According to HSE06, ZrTiAg2In2 intermetallic [P-4m2] has a highest zone-centre vibration of the computed cell of 210.8 cm⁻¹ and an energy of mixing from ZrAgIn and TiAgIn in the F-43m structure of 10.71 meV/atom.
At the SevenNet-0 (machine-learned potential) level, Mg2LiNaB2N4 [C222] shows a highest zone-centre vibration of the computed cell of 1703 cm⁻¹ and an energy of mixing from LiMgBN2 and NaMgBN2 in the I-4m2 structure of -4.469 meV/atom.
At the HSE06 level, SnMgPAs [Cc] shows a highest zone-centre vibration of the computed cell of 354.6 cm⁻¹.
According to r²SCAN, AlGaMgS3Te [P1] has a highest zone-centre vibration of the computed cell of 434.0 cm⁻¹.
At the PET-MAD-S 1.6 (machine-learned potential) level, In4As3P [Cm] shows a highest zone-centre vibration of the computed cell of 296.2 cm⁻¹.
According to r²SCAN, Cd2As2O7 [C2/c] has a highest zone-centre vibration of the computed cell of 948.8 cm⁻¹.
At the PET-OMAD-S (machine-learned potential) level, lithium tin lead selenide (Li2SnPbSe3) [Cm] shows a highest zone-centre vibration of the computed cell of 381.8 cm⁻¹ and an energy of mixing from Li2Sn2Se3 and Li2Pb2Se3 in the C2/m structure of -0.580 meV/atom.
At the PBEsol level, Cd3ZnSe4 [I-42m] shows a highest zone-centre vibration of the computed cell of 206.2 cm⁻¹.